First-principles data

* 2H-AlN, Ge-Ca pair (Ge_Al–Ca_Al), charge +1, spin 1/2, about C1 symmetry, nucleus: N with 4 Al at 1.86 to 1.91 Å, 2.79 Å from the atom with the most spin: HSE06 hybrid DFT isotropic part of the nitrogen-14 hyperfine tensor 3.69 MHz, axial part b of the ¹⁴N hyperfine interaction (A∥ = a_iso + 2b) 3.20 MHz, ¹⁴N nuclear quadrupole coupling constant 0.11 MHz, quadrupolar asymmetry parameter ηQ 0.69, local spin population from Voronoi analysis 0.055 electrons, PAW-sphere s spin population of the atom 0.002 electrons
* BN (space group F-43m), vacancy-Mg pair (V_N–Mg_B), charge +1, spin 1/2, about C3v symmetry, nucleus: N with 4 B at 1.49 to 1.61 Å, 1.49 Å from the atom with the most spin, mean of 6 alike: HSE06 hybrid DFT isotropic part of the nitrogen-14 hyperfine tensor 0.84 MHz, axial part b of the ¹⁴N hyperfine interaction (A∥ = a_iso + 2b) 1.33 MHz, ¹⁴N nuclear quadrupole coupling constant -0.82 MHz, quadrupolar asymmetry parameter ηQ 0.50, local spin population from Voronoi analysis 0.019 electrons, site-projected net spin of p character (PAW sphere) 0.012 electrons
* wurtzite GaN (space group P63mc), K dopant on a Ga site (K_Ga), charge -1, spin 1/2, about Cs symmetry, nucleus: N with 3 Ga at 1.94 to 1.96 Å and 1 K at 2.33 Å, with the most spin: PBEsol on HSE06 geometries isotropic part of the nitrogen-14 hyperfine tensor 18.2 MHz, axial part b of the ¹⁴N hyperfine interaction (A∥ = a_iso + 2b) 27.5 MHz, ¹⁴N nuclear quadrupole coupling constant 1.64 MHz, local spin population from Voronoi analysis 0.583 electrons